compound  method  remark  ΔE_diss(0 K) [eV]
gas-phase bond fission of MoI4 yielding MoI3 + I  CCSD(T)//ωB97X-D3(BJ)  not checked against measurements  2.24
gas-phase bond fission of MoHCl4 yielding MoHCl3 + Cl  ωB97M-V//ωB97X-D3(BJ)  not checked against measurements  2.18
gas-phase dissociation PH2(NHtBu) → PH2 + NHtBu  B2GP-PLYP-D3(BJ)//ωB97X-D3(BJ)  not checked against measurements  3.01
gas-phase bond fission of AlBr3(CO) yielding AlBr2(CO) + Br  B2GP-PLYP-D3(BJ)//ωB97X-D3(BJ)  not checked against measurements  4.30